{"compound": "trigonal TaPt₂Se₃Te₃", "space_group": "P3m1", "system": "lattice fixed to that of VPt₂Se₃Te₃", "method": "HSE06+D3(BJ)", "DOS near E_F (about ±0.2 eV) [states/eV per atom]": 0.277}
{"compound": "trigonal LaZrPd₂Ge₂ (lanthanum zirconium palladium germanide)", "space_group": "P3̄m1", "method": "PBEsol", "DOS near E_F (about ±0.2 eV) [states/eV per atom]": 0.520}
{"compound": "tetragonal ordered InP₀.₂As₀.₈", "space_group": "I4/mmm", "method": "LDA", "DOS near E_F (about ±0.2 eV) [states/eV per atom]": 0.540}
{"compound": "cubic intermetallic NbMo", "space_group": "Pm3̄m", "method": "HSE06", "DOS near E_F (about ±0.2 eV) [states/eV per atom]": 0.504, "average Fermi velocity [10⁵ m/s]": 9.505, "G_VRH [GPa]": 63.63, "Hill-averaged Young's modulus [GPa]": 175.1, "elastic constant C11 [GPa]": 408.4, "elastic constant C12 [GPa]": 147.8}
{"compound": "tetragonal Nb₂Se (niobium selenide)", "space_group": "P4/nmm", "system": "(001)-plane biaxial strain: +1%", "method": "rVV10", "DOS near E_F (about ±0.2 eV) [states/eV per atom]": 0.662, "elastic strain energy [meV atom⁻¹]": 3.562, "⟨σ_∥⟩ (tension positive) [GPa]": 2.933}
{"compound": "tetragonal ordered Fe₃Ga₀.₅In₀.₅", "space_group": "P4/mmm", "method": "LDA (VWN)", "DOS near E_F (about ±0.2 eV) [states/eV per atom]": 0.499, "spin polarisation of the electronic states near the Fermi level [%]": -45.22, "largest local magnetic moment (spin contribution) [Bohr magnetons]": 2.402}
{"compound": "tetragonal intermetallic Ta₄V", "space_group": "I4/m", "method": "AM05", "DOS near E_F (about ±0.2 eV) [states/eV per atom]": 1.458}
{"compound": "tetragonal intermetallic Co₂MnAl₄", "space_group": "I4mm", "method": "PBEsol", "remark": "not the ground state; doubtful", "DOS near E_F (about ±0.2 eV) [states/eV per atom]": 0.649, "G_VRH [GPa]": 68.90, "Hill-averaged Young's modulus [GPa]": 178.1, "isotropic Poisson ratio (VRH)": 0.293, "polycrystalline longitudinal elastic wave velocity v_l [km/s]": 6.676, "S-wave velocity of the polycrystalline material [km/s]": 3.614}